{"compound": "MoSSe", "system": "free-standing 2D crystal, biaxially strained in plane by +1%", "method": "HSE06@PBE", "theoretical band gap [eV]": 1.92}
{"compound": "h-BN", "space_group": "P63/mmc", "system": "-1.2% biaxial strain in the (0001) plane", "experiment": "unstrained BN (hexagonal, P63/mmc): band gap = 6.4 eV (approximate)", "method": "HSE06@PBE", "theoretical band gap [eV]": 4.91}
{"compound": "tetragonal ScGa2AlN4", "space_group": "P-42m", "system": "P = 12 GPa", "method": "DFT-PBEsol", "theoretical band gap [eV]": 2.87}
{"compound": "HPTe3", "space_group": "R-3", "method": "DFT-PBEsol", "theoretical band gap [eV]": 0.00}